Calculated properties

| Crystal | Symmetry | Case | Theory | Remark | Result |
|---|---|---|---|---|---|
| AgCuF₆ | P312, no. 149 | +2.4% shear strain between [11-20] and [1-100] | LDA+U | - | total magnetic moment per atom 0.00 μ_B/atom |
| TaNbMn2 | P4/mmm | - | PET-OMat-S (machine-learned potential) | without LO-TO splitting | highest phonon wavenumber at q = 0 (without LO–TO splitting) 279 cm⁻¹ |
| BaAg2Pb2 | I4/mmm | - | r2SCAN | - | enthalpy of formation -0.34 eV atom⁻¹ |
| RuCu₃ | Cmmm, no. 65 | - | vdW-DF2 | - | DOS near EF (about ±0.2 eV) 0.433 states/eV per atom |